DFT results

DFT (r2SCAN) gives sodium on the titanium site (Na_Ti) in AgTi2 [I4/mmm, No. 139] (1 in 18) a lattice constant a of 2.935 Å, a lattice constant c of 12.04 Å, a mean distance from the doped site to its 12 nearest neighbours of 2.931 Å and a change in volume per atom of 1.135 %. DFT (LDA) predicts that the (110) surface of MgRuIrGe [F-43m] (6.4 Å film) has a work function of 4.4 eV. DFT (PBEsol) predicts that Th3Sb4 [I-43d, No. 220] has a calculated gap between filled and empty levels of 0.000 eV. PET-OMat-S (machine-learned potential) predicts that RhCo3Pt2 [P-3m1] has a shear modulus (Hill average) of 101.6 GPa, a Young's modulus (Hill average) of 255.1 GPa, an elastic constant C11 of 352.4 GPa, an elastic constant C12 of 111.6 GPa, an elastic constant C13 of 77.53 GPa and an elastic constant C33 of 331.9 GPa. r2SCAN+rVV10 predicts that a sheet of Sn3Se4 [R-3m] (1 layer) has a mean distance to the nearest neighbour of 2.800 Å, a height between the outermost atoms of 10.23 Å and a lattice constant a of 4.020 Å. GAM predicts that neutral tin on the titanium site (Sn_Ti) (next to 4 S and 2 Se) in a sheet of SnTiS3Se (36-atom cell, from the pure elements) (remark: doubtful: it includes the strain energy of another functional's geometry) has a formation energy of 2.1 eV. DFT (PBEsol) predicts that a neutral Y interstitial in La3Y2Sn3 [P63/mcm] (32-atom cell, from the pure elements) has a formation energy of 1.0 eV. DFT (LDA) predicts that silver on the gold site (Ag_Au) in Sn6AuCo [R-3, No. 148] (1 in 4) has a density of states within about 0.4 eV of the Fermi level of 0.541 states/eV per atom.